DFT results

Compound; Symmetry; System; Functional; Density of states within about 0.2 eV of the Fermi energy [states/eV per atom]
InTeS2; R-3m; (11-20) slab, 13.2 Å thick layer; DFT (PBEsol); 0.275